Computed values

| compound | space group | case | theory | remark | result | measured |
|---|---|---|---|---|---|---|
| NdIrIn₂ | Cmcm | - | r²SCAN+rVV10 | - | shear modulus 34 GPa; Young's modulus 92 GPa | - |
| Nb₄N₅ | I4/m | isolated Ti solute atom | r2SCAN | - | heat of solution of Ti on Nb's site -4.01 eV; heat of solution of Ti on Nb's site at saturation 0.41 eV; change of volume by one atom of Ti on Nb's site -2.0 Å³; binding energy of Ti on Nb's site with a vacancy -0.13 eV | - |
| 4H-SiC | - | - | derived from HSE06, and from the study of doping limits (r²SCAN, against HSE06's band edges) | - | span between the two doping limits 5.07 eV | - |
| Hf2InGa2 | P4/mbm | (210) surface | r2SCAN | - | work function 4.31 eV | - |
| inverse spinel NiFe2O4 | Imma | - | r²SCAN+rVV10 | - | shear modulus 72 GPa; Young's modulus 194 GPa | NiFe2O4 (Fd-3m): shear modulus 73.4 GPa (polycrystal, 298 K), Young's modulus 180 GPa |
| BaLa₂ZnO₅ | I4/mcm | gap: HSE06, wavelength: 589, thickness: 500 | r²SCAN with independent particles and HSE06's gap, where absorption reaches 1 per μm | by direct transitions alone, 0.71 eV above the indirect gap | photon energy at which absorption reaches 1 per μm 5.38 eV | - |
| K2Cu5Te5 | Cmcm | - | r²SCAN+rVV10 | - | elongation of the equilibrium shape 1.15; flatness of the equilibrium shape 1.26; share of the equilibrium shape on its main form of face 33 %; mean surface energy of the equilibrium shape 0.39 J/m²; formation energy of a 5 nm particle -0.342 eV per atom; sphericity of the equilibrium shape 0.90 | - |
| Ti6ZnSb | Pm-3 | - | PBEsol | - | net moment 0.00 μB/atom | - |